Ta₂Ba₂O₇(110) (C2/m), slab thickness = 12.4 Å by DFT-HSE06 => ionization potential (IP) 7.08 eV
In₂K₃Br₅(110) (I4/mmm), slab thickness = 13.0 Å by DFT-r2SCAN => ionization potential (IP) 4.88 eV
SnPb₂STe₂(112̄0) (P3m1), slab thickness = 4.4 Å by HISS => ionization potential (IP) 5.32 eV
GaNi₂Zr₂Sb(110) (I4̄2d), slab thickness = 4.2 Å by r2SCAN+rVV10 => ionization potential (IP) 3.90 eV
SnLa₂BaO₆(001) (P2₁/c), slab thickness = 13.1 Å by DFT-PBEsol => ionization potential (IP) 3.84 eV
SnCa₂Te₃(112̄0) (P3̄m1), slab thickness = 8.9 Å by DFT (LDA) => ionization potential (IP) 4.70 eV
B₄P₃As(112̄0) (P3m1), slab thickness = 6.5 Å by DFT-HSE06 => ionization potential (IP) 6.08 eV
CdMgS₂(100) (Pna2₁), slab thickness = 3.5 Å by DFT-r2SCAN => ionization potential (IP) 6.34 eV
Hg₂CdS₃(010) (Imm2), slab thickness = 12.4 Å by DFT-HSE06 => ionization potential (IP) 6.35 eV
scheelite VScO₄(001), slab thickness = 10.6 Å by DFT-HSE06 => ionization potential (IP) 8.93 eV
InBP₂(112̄0) (P3m1), slab thickness = 3.6 Å by DFT-r2SCAN => ionization potential (IP) 5.40 eV
SbSeCl (C2/m), free-standing 2D crystal, 4-layer slab by r2SCAN+D3(BJ)-ATM => ionization potential (IP) 6.07 eV
MoZnInF6 (P312), (11-20) surface, 11.0 Å film by DFT-HSE06 => ionization potential (IP) 5.91 eV
Ca4InSb (P4/mmm), (101) surface, 17.2 Å film by DFT-HSE06 (remark: doubtful: this k-mesh is coarse for a metal) => ionization potential (IP) 2.53 eV
GaZnAgS₃(010) (Cm), slab thickness = 7.6 Å by DFT-PBEsol => ionization potential (IP) 5.93 eV
Al₂Ga₃N₃P₂(112̄0) (R3m), slab thickness = 6.8 Å by DFT-r2SCAN => ionization potential (IP) 5.30 eV
KLiCu2Cl4 (I222), (001) surface, 8.0 Å film by DFT (LDA) => ionization potential (IP) 5.60 eV
MoK₂O₂S₂(001) (C2/c), slab thickness = 8.2 Å by HSEsol+SOC => ionization potential (IP) 6.57 eV
MgPb2SSe2 (Imm2), (100) surface, 4.1 Å film by DFT-PBEsol => ionization potential (IP) 4.81 eV
ScSeS(100) (P1̄), slab thickness = 7.4 Å by HSE12 => ionization potential (IP) 5.12 eV
B₂NP(100) (Pmn2₁), slab thickness = 4.3 Å by MS0 => ionization potential (IP) 6.14 eV
CrGdO₄(110) (I4₁/amd), slab thickness = 5.1 Å by DFT-HSE06 => ionization potential (IP) 6.75 eV
Rb4NiO4 (C2/m), (010) surface, 12.7 Å film by r2SCAN+rVV10 => ionization potential (IP) 3.30 eV
HfLa₂CaO₆(010) (P2₁/c), slab thickness = 9.0 Å by BEEF-vdW => ionization potential (IP) 5.59 eV
AgRbS₃(001) (C2/c), slab thickness = 14.0 Å by DFT-PBEsol => ionization potential (IP) 4.57 eV
Zn₄CdSe₄Te(100) (Imm2), slab thickness = 8.2 Å by HSEsol => ionization potential (IP) 6.02 eV
ilmenite NiTiO3 (R-3), (11-20) surface, 7.5 Å film by DFT-PBEsol (remark: not the ground state) => ionization potential (IP) 5.82 eV
wolframite-type MgWO4 (P2/c), (001) surface, 4.9 Å film by PBE0@PBE => ionization potential (IP) 9.35 eV
BaScAuS3 (P21/m), (010) surface, 5.9 Å film by DFT-PBEsol => ionization potential (IP) 4.57 eV
MnKCl₃(100) (P4/mbm), slab thickness = 6.9 Å by BEEF-vdW (remark: not the ground state) => ionization potential (IP) 5.44 eV
Pb2Cd2SnSe5 (R-3m), (100) surface, 10.7 Å film by DFT-HSE06 => ionization potential (IP) 4.58 eV
NbLuO₄(001) (C2/m), slab thickness = 13.5 Å by HSE12 => ionization potential (IP) 8.75 eV